First-principles data

Q: What does r²SCAN+U give for Ta₂MoO₆ (P3̄1m)?
A: The energy separation to the next valence band of the same spin is 2.03 eV.

Task: estimate the r2SCAN result for Zr2Ir5Ga (Pbam).
Answer: density of electronic states at ε_F 0.50 per eV per atom